## CH₃* on Al/Rh-terminated RhAl(110) with Rh* preadsorbed at 15.8 nm⁻², 1.01 nm² cell
rev-vdW-DF2 results
net Bader charge on the adsorbate: -0.18 e
work function change on adsorption: -0.37 eV
highest harmonic wavenumber of the adsorbate: 2829 cm-1

## vapor-phase SiF₂ insertion into a bond of RuCl₂(CO)₃ producing Ru(SiClF₂)Cl(CO)₃
PW6B95-D3(BJ)//ωB97X-D3(BJ) results
remark: the same calculation in ωB97M-V missed its lab check on transition metals' reaction enthalpies
reaction enthalpy at 298 K: -281.8 kJ/mol

## monoclinic Ga₂O₃, (Ca_Ga + Zn_Ga) complex, charge -1, spin 1/2, on the Ga site with 4 O at a mean 1.84 Å and the Ga site with 6 O at a mean 2.00 Å, about C1 symmetry, nucleus: Ca with 6 O at 2.18 to 2.32 Å, part of the defect, 2.24 Å from the atom with the most spin
HSE06 hybrid DFT results
remark: the isotropic part lacks core polarization
principal ⁴³Ca hyperfine value (smallest in size): 2.62 MHz
principal ⁴³Ca hyperfine value (middle in size): 3.12 MHz
principal ⁴³Ca hyperfine value (largest in size): 3.21 MHz

## (101)-oriented alpha-cristobalite SiO₂ with a silanol number of 4.9 OH/nm2 (all single silanols), reaction O-H* + BCl3 + NMe3 → O-BCl2* + NMe3·HCl (first ligand exchange), 1.63 nm² cell
RPBE//r2SCAN+rVV10 results
remark: not checked against measurements
co-adsorption energy of both molecules before reaction (negative if bound): -0.61 eV
reaction energy (from the separated reactants to the separated products, at the best site found): -0.73 eV

## Br-substituted hexagonal La₂O₃(0001), initially bare, with 3.3 O per nm² each swapped for 2 Br, removal of one surface atom as LaBr3(g), 1.20 nm² cell
RPBE//r2SCAN+rVV10 results
remark: not checked against measurements; a rebuilt layer, which a real surface needn't reach; an upper bound
removal energy (at the easiest site found, with any ligands taken from the surface): 3.26 eV

## Si(OEt)4 adsorbed on fluorinated anatase TiO2(101), with 5.2 terminal F and 5.2 bridging F per nm², coverage 0.86 per nm², intact
r2SCAN+rVV10 results
remark: the gap nearly closes, so it's sensitive to the cell and method
net Bader charge on the adsorbate: 0.05 e
vacuum level shift on adsorption: -0.20 eV

## the reaction CH2CH* → CH2C* + H* on Al-terminated NiAl(100)
RPBE//rev-vdW-DF2 results
remark: not checked against measurements
reaction energy (each species adsorbed separately): 0.32 eV

## Y-doped anatase TiO₂ with 1 Y on the Ti sublattice and 1 Li at interstitial sites per 16 f.u., lowest arrangement found, stress-free, space group P1, the ideal anatase cell's axes a ≤ b
DFT-LDA results
remark: not checked against measurements; includes local shifts around the defects
mean polar displacement of Ti along a: 0.008 Å
mean polar displacement of Ti along b: 0.005 Å
mean polar displacement of Ti along c: 0.000 Å

## amorphous indium-gallium oxide (1:2 In:Ga), Ga atom (bonded to 5 O; 3.50 Å from the defect) at interstitial H (charge -1; as H on metal; nearest metals Ga at 1.7 Å, In at 1.9 Å, In at 2.4 Å, Ga at 2.9 Å and Ga at 3.4 Å)
LAK on r2SCAN geometries results
remark: such values missed their lab check; a learned potential made the glass; usually not the lowest form at this charge
quadrupole coupling C_Q of ⁷¹Ga: 13.2 MHz

## one Sr atom on suspended single-layer 1H-TaS₂ with one O substituting for S on the upper side, where it lands from above
rev-vdW-DF2 results
remark: the same calculation in r2SCAN+rVV10 missed its lab check
height above the sheet's mid-plane: 3.10 Å

## adsorbed SiHI₂ on Si-terminated NiSi₂(111) carrying 8.7 pre-adsorbed Cl per nm², 1.15 nm² cell
RPBE//rev-vdW-DF2 results
remark: the same calculation in rev-vdW-DF2 missed its lab check on clean surfaces; the surface itself rearranges; an adsorbed state may be short-lived
formation energy (against HI(g), SiH4(g) and H2(g)): 0.85 eV
change in adsorption energy from the clean surface (positive if weaker): 2.39 eV

## β-Si3N4(0001) with 6.0 NH2 and 6.0 NH per nm², etch step (*N)SiF3 + SF4(g) → *N(SF3) + SiF4(g) (SF4 breaking the last Si-N back bond; once the site has reacted with 2 HF; the site also has a dative bond), 1.50 nm² cell
HSE06-D3(BJ)//r2SCAN+rVV10 with a ωB97M-V cluster correction results
remark: not checked against measurements; a better way to the gas may need less; other bonds change too; the reference surface relaxed to a lower form
desorption energy of the gaseous product: 0.33 eV